Compound, Space group, Case, Functional, Energy relative to the P3 ordering with 25% unlike pairs [meV atom⁻¹]
TiSnSi2O8, P3, P3 order with 50% unlike pairs, MACE-MPA-0 (machine-learned potential), -12.05